Computed values

Calculations on the reaction MoCl5 → MoCl4* + Cl* at a full inhibitor layer of ethanethiol (bound by EtSH → C2H5S* + ½ H2; 5.0 per nm²), less one molecule per cell, on clean TiN (100) facet (slab cell with a surface area of 1.78 nm²) with optB88-vdW//r2SCAN+rVV10 (remark: not checked against measurements; from a constrained structure, not a true saddle) yield a saddle-point energy relative to the isolated reactants of -2.63 eV, an ETS − EIS, with the adsorbed state as initial state (IS) of 0.69 eV and a ΔETS, inhibited minus uninhibited surface, each at its best site of 2.44 eV.